vacuum-separated ZrO2 (011) slab containing 8 cation planes and constructed from the non-centrosymmetric orthorhombic structure (space group Pca2_1), polar axis: c, biaxial strain: -1.5%, adsorbates per 37 Å² cell: 1 OH⁻ (positive face) + 1 H⁺ (negative face)
functional: r²SCAN+rVV10
remark: not checked against measurements; sensitive to the arrangement of H; the k-mesh can miss a band edge
ionization energy I at the face with positive polarization charge: 6.87 eV
ionisation energy at the polarisation's negative face: 5.99 eV
P+ surface electron affinity: 2.89 eV
electron affinity of the negative polar surface: 2.01 eV
calculated band gap (counting any surface states): 4.0 eV

vacuum-separated Hf0.5Zr0.5O2 (111) slab containing 5 cation planes and constructed from the non-centrosymmetric orthorhombic structure (space group Pca2_1), polar axis c, Hf and Zr in alternate planes, with 1 × (O replaced by N on the positive face and H⁺ added on the negative face) per 45 Å² cell
functional: one-shot HSE06 on r²SCAN+rVV10 orbitals and geometries
remark: this method missed its lab check; sensitive to the arrangement of H; the k-mesh can miss a band edge
ionisation energy from the bulk band edge (polarisation's positive face): 7.88 eV
ionisation energy from the bulk band edge (polarisation's negative face): 7.16 eV

free-standing (001) slab of tetragonal (P42/nmc) HfO2 with 6 cation layers, reference cell for hkl: 3.6 × 3.6 × 5.2 Å, O → NH substitutions per face: 2 per 25 Å²
functional: one-shot HSE06 on r²SCAN+rVV10 orbitals and geometries
remark: not checked against measurements; it may have no barrier to the lower form; sensitive to the arrangement of H; only metastable; the k-mesh can miss a band edge
ionisation energy (mean of both faces): 5.09 eV
electron affinity referenced to the mean vacuum level of the two surfaces: 1.20 eV
calculated band gap (counting any surface states): 3.9 eV

isolated slab of 6 cation layers cleaved from bulk rutile TiO2 (P42/mnm) along the (101) plane, 2×1 slab model with a 50 Å² cross section, 2 HF added to each of its two faces
functional: r²SCAN+rVV10
remark: the same calculation in HSE06 missed its lab check; sensitive to the arrangement of H; the k-mesh can miss a band edge
ionisation energy I from bulk E_v (mean of top and bottom faces): 7.71 eV